Calculated properties

zinc-blende GaSb in F-43m
functional: PET-OMat-S (machine-learned potential)
bulk modulus: 46 GPa
experimental value: bulk modulus = 57.4 GPa (single crystal, 302 K, from single-crystal elastic constants)

WS2, sheet
functional: DFT-HSE06
calculated maximum gap around the Fermi energy: 2.401 eV
calculated energy gap between occupied and unoccupied states: 2.401 eV

Cs3RbF4 in Pm-3m, Ag substituting for Rb, 1 in 4
functional: DFT-PBEsol
substitutional energy: 3.91 eV

ZrTa2C3 in Immm, (001) surface, 4.8 Å film
functional: PET-OMAD-S (machine-learned potential)
surface energy γ: 4.17 J/m2

ordered Zr1.5Ti0.5N in Amm2, v_Zr[0] (site 1 of 2), 24-atom cell, from the pure elements
functional: DFT-r2SCAN
remark: doubtful: it includes the strain energy of another functional's geometry
formation enthalpy: 3.54 eV

Te8Se in C2, (100) slab, 11.1 Å film
functional: DFT-PBEsol
EA: 4.22 eV

bismuth(III) sulfide in R-3m, ultrathin sheet, 1 layer
functional: r²SCAN+D3(BJ)
mean nearest-neighbour (NN) spacing: 2.773 Å
distance between the outermost atomic planes: 6.618 Å
cell parameter a: 4.005 Å

Al2In4As3Sb3 in P3m1, v_Al[0] (next to 1 As and 3 Sb), 36-atom cell
functional: DFT-PBEsol
calculated energy gap between occupied and unoccupied states: 0.000 eV